crystal & system & theory & remark & result \\
\hline
HfCp2Cl2 adsorbed on W(110), with half a layer of O in threefold hollows (2×1) & molecular adsorption, coverage 0.88 nm⁻² & rev-vdW-DF2 & - & d$_{min}$(Hf_ads-O_surf) 2.21 Å \\
HfF$_4$ adsorbed on TiN(111) with a full monolayer of O at the next N lattice sites and 1/3 ML H bonded to the O & molecular adsorption, coverage 1.08 nm⁻² & r2SCAN+rVV10 & an idealized termination & d$_{min}$(Hf_ads-O_surf) 2.22 Å; min. d(H···F), H-bond with surface O-H as the donor 1.60 Å; largest Hf-F bond length change, adsorbed minus free molecule 0.049 Å \\
Hf(MeCp)2Me(OMe) adsorbed on dried amorphous SiO2, with strained, exposed Si and 1.4 free OH per nm² & coverage 0.69 per nm², intact & r2SCAN+rVV10 & one small patch, and a learned potential made the glass; the surface is metastable, as it has a lower form & d$_{min}$(Hf_ads-O_surf) 2.38 Å; d$_{min}$(O_ads-Si_surf) 1.70 Å; largest Hf-O bond length change, adsorbed minus free molecule 0.341 Å; largest Hf-C bond length change, adsorbed minus free molecule -0.066 Å; largest C-O bond length change, adsorbed minus free molecule 0.062 Å \\
HfBr$_4$ on Ru(0001) precovered with 0.25 ML O in hcp sites, (2×2) cell & molecular adsorption, coverage 0.99 nm⁻² & rev-vdW-DF2 & partly dissociated, with a bond stretched by over 18%; a bond of the surface opens & d$_{min}$(Hf_ads-O_surf) 1.93 Å \\
HfCl$_4$ on GaN(0001) with the top Ga atoms 75% OH- and 25% H$_2$O-covered & molecular adsorption, coverage 0.95 nm⁻² & r2SCAN+rVV10 & the slab has an unscreened polarization field; the surface is metastable, as it has a lower form; a bond of the surface opens & d$_{min}$(Hf_ads-O_surf) 2.19 Å; min. d(H···Cl), H-bond with surface O-H as the donor 1.94 Å; largest Hf-Cl bond length change, adsorbed minus free molecule 0.342 Å \\
Hf(OtBu)4 adsorbed on amorphous Al2O3 with 7.2 OH per nm² & molecular adsorption, coverage 0.45 nm⁻² & r2SCAN+rVV10 & partly dissociated, with a bond stretched by over 18%; one small patch, and a learned potential made the glass; the surface is metastable, as it has a lower form; a bond of the surface opens & d$_{min}$(Hf_ads-O_surf) 2.33 Å; d$_{min}$(O_ads-Al_surf) 1.83 Å; largest Hf-O bond length change, adsorbed minus free molecule 0.408 Å; largest C-O bond length change, adsorbed minus free molecule 0.034 Å \\
HfF$_4$ adsorbed on Mo(110)-(2×1)-O with 0.5 ML O in threefold hollows & molecular adsorption, coverage 0.89 nm⁻² & vdW-DF2 & - & d$_{min}$(Hf_ads-O_surf) 2.31 Å \\
HfCl4 adsorbed on Si(111), with one OH on each top Si atom & coverage 0.87 per nm², intact & r2SCAN+rVV10 & an idealized termination & d$_{min}$(Hf_ads-O_surf) 2.20 Å; min. d(H···Cl), H-bond with surface O-H as the donor 2.13 Å; largest Hf-Cl bond length change, adsorbed minus free molecule 0.186 Å \\
Hf(NMe2)4 adsorbed on hydroxylated β-Ga2O3(010), with 5.8 terminal OH and 5.8 bridging OH per nm² & molecular adsorption, coverage 0.73 nm⁻² & r2SCAN+rVV10 & at best metastable, as a reacted form is lower in r2SCAN+rVV10 & d$_{min}$(Hf_ads-O_surf) 2.17 Å; d$_{min}$(N_ads-Ga_surf) 2.11 Å; min. d(H···N), H-bond with surface O-H as the donor 1.84 Å; largest Hf-N bond length change, adsorbed minus free molecule 0.275 Å; largest C-N bond length change, adsorbed minus free molecule 0.029 Å; largest C-H bond length change, adsorbed minus free molecule -0.013 Å \\
Hf(NMe2)4 adsorbed on 4H-SiC(0001), with one OH on each top Si atom & molecular adsorption, coverage 1.02 nm⁻² & r2SCAN+rVV10 & an idealized termination; at best metastable, as a reacted form is lower in r2SCAN+rVV10 & d$_{min}$(Hf_ads-O_surf) 2.88 Å; min. d(H···N), H-bond with surface O-H as the donor 1.66 Å; largest Hf-N bond length change, adsorbed minus free molecule 0.071 Å; largest C-N bond length change, adsorbed minus free molecule 0.015 Å \\
HfCl4 adsorbed on β-Si3N4(0001) with 6.0 OH and 6.0 NH per nm² & coverage 0.67 per nm², intact & r2SCAN+rVV10 & the surface is metastable, as it has a lower form; a bond of the surface opens & d$_{min}$(Hf_ads-O_surf) 1.96 Å; min. d(H···Cl), H-bond with surface O-H as the donor 2.13 Å; largest Hf-Cl bond length change, adsorbed minus free molecule 0.202 Å \\
HfF4 adsorbed on bare Cu2O(111) & coverage 0.81 per nm², intact & r2SCAN+rVV10 & distant slab atoms move, so it may depend on the cell's size; the surface is metastable, as it has a lower form & d$_{min}$(Hf_ads-O_surf) 2.06 Å; d$_{min}$(F_ads-Cu_surf) 1.91 Å; largest Hf-F bond length change, adsorbed minus free molecule 0.154 Å \\
Hf(NMe2)4 adsorbed on bare monoclinic HfO2(-111) & molecular adsorption, coverage 0.76 nm⁻² & r2SCAN+rVV10 & - & d$_{min}$(Hf_ads-O_surf) 2.17 Å; d$_{min}$(N_ads-Hf_surf) 2.28 Å; largest Hf-N bond length change, adsorbed minus free molecule 0.244 Å; largest C-N bond length change, adsorbed minus free molecule 0.031 Å; largest C-H bond length change, adsorbed minus free molecule -0.016 Å \\
HfCl$_4$/RuO$_2$(110), clean surface & molecular adsorption, coverage 0.85 nm⁻² & rev-vdW-DF2 & partly dissociated, with a bond stretched by over 18% & d$_{min}$(Hf_ads-O_surf) 2.09 Å \\
HfCl$_4$/rutile SnO$_2$(110), hydroxylated (terminal OH: 4.7 nm⁻², bridging OH: 4.7 nm⁻²) & molecular adsorption, coverage 0.78 nm⁻² & r2SCAN+rVV10 & - & d$_{min}$(Hf_ads-O_surf) 2.19 Å; min. d(H···Cl), H-bond with surface O-H as the donor 2.04 Å; largest Hf-Cl bond length change, adsorbed minus free molecule 0.210 Å \\